orthorhombic Ti₄InAg₅Al₆ (space group Fmmm) | r2SCAN | average distance between In and its 12 nearest neighbours 2.898 Å
Ag₄Cu, (001) film, approximately 9 Å thick, {111} in cubic notation | optPBE-vdW | near-Fermi-level density of states (DOS, window half-width ≈ 0.2 eV) 0.315 states/eV per atom